DFT results

CuAl2AsS2 [#119] by r²SCAN+D3(BJ)+SOC => formation energy per atom -0.84 eV per atom
CsCd4P2As [#123], on the lattice of CsMg4P2As by r2SCAN => theoretical smallest valence-to-conduction band gap at the same k-point 0.905 eV
BaTl2Te4 [#66] by HSE06 => theoretical bandgap energy 0.69 eV
ScSbSe [#139] by HSE06 => formation energy per atom -1.16 eV per atom
AlN [F-43m], -3% biaxial strain in the (001) plane by WC => E(ε) − E(0) 18.34 meV atom⁻¹, average in-plane stress (tensile positive) -9.377 GPa
Na2Tl3Br5 [#12] by r2SCAN => unit cell dimension a 14.80 Å, cell parameter along the b axis 4.490 Å, unit-cell edge length c 11.41 Å, mass per unit volume 5.383 g/cc, mean nearest-neighbor separation 3.071 Å, ∠(a, c) of the conventional cell 120.6 deg
K2ThSnSe2S2 [#10] by rev-vdW-DF2 => energy relative to the composition-weighted average of K2ThSnSe4 and K2ThSnS4 in their P2/m forms 21.65 meV atom⁻¹
HfZr2S6 [#12] by AM05 => hole effective mass (harmonic mean over directions) 0.664 m₀
Cs2MoOF5 [#107], -2.4% biaxial strain in the (001) plane by PET-OMat-S+D3(BJ) (machine-learned potential) (remark: without LO-TO splitting) => highest-frequency Γ mode without LO–TO splitting 845 1/cm
MgY2ScN [#123] by HSE12s => theoretical bandgap energy 0.00 eV
Rb2KIrBr6 [#225] by rev-vdW-DF2 => bulk modulus B0 19 GPa
Mg2Zn3Se4Te [#160], -2.4% uniaxial strain along [1-100] by HSE06 => unit cell dimension a 4.092 Å, unit-cell edge length c 51.72 Å, mass per unit volume 4.495 g/cc, mean nearest-neighbor separation 2.510 Å, shortest center-to-vertex distance in the Se coordination polyhedron 2.464 Å, d_max from Se to its first coordination shell 2.575 Å